orthorhombic Ba3Sb2As2 [Fdd2]
functional: r²SCAN+rVV10
net spin moment: 0.00 μB per atom

tetragonal Li2La2Pr4Ga intermetallic [I4/mmm]
functional: PBEsol
remark: 4f moments left out
net spin moment: 0.00 μB per atom

SmRhS3 [Pnma]
functional: r2SCAN
remark: 4f moments left out
net spin moment: 0.00 μB per atom

rhombohedral thallium lanthanum tin selenide (TlLaSn3Se5) [R3m]
functional: r2SCAN
net spin moment: 0.00 μB per atom

SrAu2O4 [I41/a]
functional: r2SCAN
net spin moment: 0.00 μB per atom

tetragonal AuHg2 intermetallic [I4/mcm]
functional: r2SCAN
net spin moment: 0.00 μB per atom

Na2LiAu2Sn2 [P-4m2]
functional: r2SCAN
net spin moment: 0.00 μB per atom

tetragonal copper tungsten sulfide (Cu2WS4) [P-42c]
functional: r²SCAN+rVV10
net spin moment: 0.00 μB per atom